PBEsol gives KBiSTe [No. 160] (R3m order with 50% unlike pairs) a total energy with respect to the R3m configuration with 33% unlike-atom pairs of 23.26 meV per atom.